amorphous SiO₂ surface carrying 4.1 × 10¹⁴ OH/cm², band of the bend of OH bonded to Si (mixed with the motion of the slab's own bonds; the lower in wavenumber of 2 such; one mode per cell) at the reacting site before the step O-H* + SiPh(OMe)3 → O-SiPh(OMe)2* + MeOH, 1.5 nm² cell by PBEsol (remark: not checked against measurements; one small patch, and a learned potential made the glass; less sure, as it couples to atoms that were held; rough, from few k-points) -> sum of the two in-plane components of the infrared intensity per cell 380 km/mol
NH₂/H-terminated Si(100)-(2×1) (one of each per dimer, all NH₂ on the same side of the dimer row), band of the wag of NH2 bonded to Hf and Si (one mode per cell) at the reacting site after the step N-H* + HfCl4 → N-HfCl3* + HCl, 1.2 nm² cell by r2SCAN+rVV10 (remark: not checked against measurements; the product may have lower forms) -> per-cell infrared absorption intensity for light polarized normal to the surface 20 km/mol
bare Mo(110) surface, band of the rock of CH3 bonded to Mo and Si (mixed with the rock of CH3 bonded to Si; the highest in wavenumber of 3 such; one mode per cell) at the reacting site after the step SiHMe3 → SiMe3* + H*, 1.1 nm² cell by r2SCAN+rVV10 (remark: not checked against measurements; the product may have lower forms) -> per-cell infrared absorption intensity for light polarized normal to the surface 33 km/mol